Within r2SCAN with HSE06 band edges, a Ca_Ge center in zincblende GeSi [F-43m] is found to have a highest stable charge of 1 e. The reaction Hf-O + CH3OH → Hf-OCH3 + H-O of one molecule with one Hf-O bond in HfSiO4 in the amorphous state (at one 2 Å bond picked for a low transition state, with the attacked Hf bonded to 6 O, and the leaving O to 1 Si and 1 Hf at an angle of 164° to the bond, before the molecule comes) was studied in r2SCAN+rVV10 (remark: a learned potential made the glass), where its Bader charge of the attacked Hf equals 2.65 e and its Bader charge of the leaving O equals -1.49 e. The reaction O-WF5* + AcOH → O-WF4(OAc)* + HF (co-reactant's ligand exchange; following O-H* + WF6 → O-WF5* + HF; the grafted W is bonded to one O of the surface) on α-cristobalite SiO2(101) with a single-silanol density of 4.9 nm⁻² (simulation box cross-sectional area: 1.63 nm2) was studied in transition-state theory on HSE06-D3(BJ)//r2SCAN+rVV10 with a ωB97M-V cluster correction (remark: r2SCAN+rVV10 missed its lab check on barriers; a lower path may exist), where its log10 of the rate constant of crossing the barrier in s⁻¹ (from the adsorbed state, 300 °C) equals 1.4 and its log10 of the rate constant of crossing the barrier in s⁻¹ (from the adsorbed state, 400 °C) equals 2.9. Within DD-PBE0 on HSE06 geometries, the (Al_Si–Al_Si) defect complex in 4H-SiC (4H polytype, charge -1, spin 1/2, on the hexagonal site of Si and the hexagonal site of Si, about Cs symmetry, nucleus: Si with 4 C at 1.83 to 1.90 Å, 1.83 Å from the atom with the most spin, mean of 2 alike) (remark: the isotropic part lacks core polarization) is found to have an isotropic ²⁹Si hyperfine coupling a of 16.8 MHz and an axial ²⁹Si hyperfine coupling b (A∥ = a + 2b) of -0.11 MHz. An O atom (bonded to 3 In at 2.03 to 2.10 Å) in a-InZnO (In:Zn = 1:3) (quenched sample no. 7, free of defects) was studied in HSE06 on r2SCAN geometries (remark: such values missed their lab check; a learned potential made the glass), where its quadrupole coupling C_Q of ¹⁷O equals 4.12 MHz. A N_O center in MgO (total spin moment of 2 μB in the +1 charge state and 1 μB in the 0 charge state) was studied in HSE06, where its mass-weighted displacement ΔQ between the charge states (+1/0) equals 1.37 amu^½ Å and its largest displacement of an atom between the charge states (+1/0) equals 0.11 Å. Within rev-vdW-DF2, *RuOF4 → *RuF4 + *O on C2H5*-precovered Ru(0001), 4.9 C2H5* nm⁻² (slab area 1.02 × 10⁻¹⁴ cm² per cell) (remark: this method missed its lab check on clean surfaces' barriers; the layer has a lower arrangement that the search missed; the saddle has no imaginary mode on a rigid slab; the search may have missed a lower arrangement of the layer; any barrier to entering the layer is left out) is found to have an energy of the transition state relative to the gas-phase reactant of -4.48 eV. Nb3B4 [Immm] ((101) top surface, current along [010], single crystal with fully diffuse surfaces) was studied in r2SCAN + a Boltzmann size-effect model (remark: not checked against measurements; its bulk resistivity comes from a calculation that missed its lab check), where its square-wire resistivity at 295 K (5 nm wide) equals 35.4 μΩ cm, its square-wire resistivity at 295 K (10 nm wide) equals 22.6 μΩ cm and its square-wire resistivity at 295 K (20 nm wide) equals 16.1 μΩ cm. Within r2SCAN with HSE06 band edges, Rh on Al's site in Ga3AlP4 [P-43m] (an ordered alloy, in the growth that favours it most, with chemical potentials relative to the elements of -1.3 eV for Rh and -1.03 eV for Al) (remark: an unsure finite-size correction; not checked against measurements) is found to have a formation energy with Fermi level at valence band top (charge -4) of 11.03 eV. Within HSE06 on r2SCAN geometries, an O atom (bonded to 3 Ga at 1.86 to 2.18 Å) in a-InGaO (In:Ga = 1:5) (quenched sample no. 3, free of defects) (remark: such values missed their lab check; a learned potential made the glass) is found to have a quadrupole coupling C_Q of ¹⁷O of 5.77 MHz. Within r2SCAN+rVV10//rev-vdW-DF2, the reaction Rh(acac)(CO)2* → Rh(CH3C(O)CHC(CH2)O)(CO)2* + H* on Rh(211) precovered with 1.7 acac per nm² (1.78 nm² cell, acac: acetylacetonate) (remark: the same calculation in rev-vdW-DF2 missed its lab check on clean surfaces' barriers; the slab's lower magnetic state isn't used) is found to have an activation barrier from the adsorbed reactant of 0.90 eV. Within harmonic transition-state theory on RPBE//rev-vdW-DF2, the reaction Al(CH3CH(CH2)CH3)Cl2* → Al(CH3CH(CH2)CH3)Cl* + Cl* on Al-terminated NiAl(100) is found to have a log10 of the forward rate constant in s⁻¹ (200 °C) of 11.1, a log10 of the forward rate constant in s⁻¹ (300 °C) of 11.5, a log10 of the forward rate constant in s⁻¹ (400 °C) of 11.7, a log10 of the backward rate constant in s⁻¹ (300 °C, per site at unit coverages) of 10.6 and a log10 of the reaction probability per collision from the gas (300 °C) of 0.0.